{"formula": "nickel oxide (Ni7O8)", "sg": "Fm-3m, #225", "xc": "r²SCAN+U", "density [g/cm³]": 6.27, "energy above competing phases [meV/atom]": -15}
{"formula": "HfOS", "sg": "P213", "xc": "r²SCANh", "static dielectric constant": 14.9}